Calculated properties

Ru<sub>2</sub>MoTi<sub>3</sub> in P4/mmm, Au incorporated on the Ru sublattice, 1 out of 8 by r2SCAN+rVV10 -> substitution energy 0.80 eV
CrTi<sub>4</sub>CN<sub>4</sub> in R-3m by GGA-PBEsol -> density of states within about 0.4 eV of the Fermi level 0.394 states/eV per atom, spin polarisation near the Fermi level -1.11 %, largest spin moment on one atom 1.876 μB
La3CoBi in R-3m, Si substituting for Bi, 1 in 7 by vdW-DF3-opt1 -> density of states within about 0.4 eV of the Fermi level 0.885 states/eV per atom
ordered AlAs<sub>0.2</sub>Sb<sub>0.8</sub> in Imm2, (100) face, 4.3 Å thick film by MS-PBEl -> electron affinity 3.60 eV
Ir<sub>4</sub>Fe<sub>3</sub>Cr in I4/mmm, (100) face, 3.7 Å thick film by GGA-PBEsol (remark: doubtful) -> density of states within about 0.2 eV of the Fermi level 1.259 states/eV per atom, spin polarisation near the Fermi level -7.68 %, largest spin moment on one atom 2.655 μB
ordered W<sub>0.5</sub>Mo<sub>0.5</sub>Se<sub>1.5</sub>Te<sub>0.5</sub> in P-3m1, I incorporated on the Te sublattice, 1 out of 8 by TM (remark: doubtful: it includes the strain energy of another functional's geometry) -> substitution energy 1.09 eV
AlZr<sub>6</sub>Mg in P4/mmm, Mn incorporated on the Mg sublattice, 1 out of 4 by r2SCAN+rVV10 -> density of states within about 0.4 eV of the Fermi level 0.896 states/eV per atom, spin polarisation near the Fermi level 1.38 %, largest spin moment on one atom 4.232 μB
L12 Ni<sub>3</sub>Mn in Pm-3m, vanadium incorporated on the Mn sublattice, 1 out of 8 by r2SCAN+rVV10 (remark: doubtful: it includes the strain energy of another functional's geometry) -> substitution energy 0.05 eV
Ga<sub>2</sub>BP<sub>3</sub> in P3m1, (11-20) face, 5.4 Å thick film by r2SCAN+D3(BJ)-ATM -> electron affinity 5.24 eV
AlMoTiN in P-3m1, neutral antisite Al on the Ti sublattice, supercell size: 32 atoms, reference: pure elements by GGA-PBEsol -> formation energy 1.98 eV
YBiO4 in P2/c by GGA-PBEsol -> hole mass (harmonic mean over directions) 2.199 m_e, shear modulus (Hill average) 45.96 GPa, Young's modulus (Hill average) 123.6 GPa, Poisson's ratio (Hill average) 0.344, longitudinal speed of sound in a polycrystal 5.013 km/s
AuCuRb<sub>2</sub>I<sub>2</sub>Br<sub>4</sub> in Fmmm by r2SCAN meta-GGA -> electron effective mass 0.29 m_e
CuMn<sub>2</sub>Ge in P4/mmm by r2SCAN meta-GGA -> density of states within about 0.4 eV of the Fermi level 0.651 states/eV per atom, spin polarisation near the Fermi level -32.71 %, largest spin moment on one atom 3.341 μB
BiAu<sub>3</sub>Mg<sub>2</sub> in P4/mmm, (110) face, 9.4 Å thick film by DFT-LDA (remark: doubtful) -> density of states within about 0.2 eV of the Fermi level 0.293 states/eV per atom
ScLa<sub>4</sub>Mg<sub>3</sub>, film, in (110) orientation,, approximately 11 Å thick by r2SCAN meta-GGA -> density of states within about 0.2 eV of the Fermi level 1.155 states/eV per atom
Ga<sub>6</sub>PAs<sub>2</sub>Sb<sub>3</sub> in P1 by HSE06 hybrid DFT -> theoretical widest gap near the Fermi level 0.292 eV, theoretical gap between filled and empty levels 0.292 eV
AlAu<sub>2</sub>Zr<sub>3</sub> in Fd-3m by SevenNet-0 (machine-learned potential) -> formation energy -0.46 eV/atom
InAu<sub>3</sub>Sc<sub>2</sub> in P-3m1, neutral Sc vacancy (next to 8 Au and 6 In), periodic cell with 36 atoms by r2SCAN meta-GGA -> density of states within about 0.4 eV of the Fermi level 0.484 states/eV per atom
ordered Hg<sub>0.5</sub>Zn<sub>0.5</sub>S in Pna2<sub>1</sub>, (010) face, 15.9 Å thick film by HISS -> ionization potential 6.77 eV
Ti<sub>2</sub>Mg<sub>2</sub>SrO<sub>7</sub> in Imm2, neutral Sr interstitial, supercell size: 24 atoms, reference: pure elements by GGA-PBEsol (remark: doubtful) -> formation energy 3.57 eV
HfO2 in Pbcn by MACE-MPA-0 (machine-learned potential) -> formation energy -3.72 eV/atom [observed: HfO2 (phase not stated): formation enthalpy -1140 kJ/mol (293 K)]
Sn<sub>2</sub>Pd<sub>4</sub>Ca in I4/mcm, (101) face, 11.6 Å thick film by r2SCAN meta-GGA -> work function 4.10 eV
Sn<sub>2</sub>Ti<sub>3</sub>N<sub>5</sub> in C2/m by HSE06 hybrid DFT -> theoretical band gap 0.00 eV
ordered TaPtSi<sub>0.5</sub>Ge<sub>0.5</sub> in Pm by r2SCAN+SOC -> volume 15.8 Å³/atom